Simulation summary

Si₂Ge≡Si• centre near the HfO2/SiO2/Si0.75Ge0.25(001) interface, Si0.75Ge0.25 pseudomorphically strained to Si, 0.4 Å into the Si0.75Ge0.25 from interface 1, the upper (001) face of Si0.75Ge0.25 against SiO2, total charge 0, reaction: Si• + NH3 → Si-NH2 + H
functional: HSE06
remark: one path at one site in one model; the bonds that change differ from those named; the released atom ends up bonded, not free; not checked against measurements
ΔE_IS vs. DB⁰ + NH3(g): -0.66 eV
apparent activation energy relative to the separated neutral dangling bond and gas-phase NH3: 0.90 eV